Calculations on cubic In4SnS4 (Pa-3, no. 205) with DFT-r2SCAN yield a ΔEf of -0.66 eV atom⁻¹.